Ag3AuC4N4S4 (space group No. 1) by r2SCAN meta-GGA -> mean nearest-neighbor distance d_NN(Au) 2.003 Å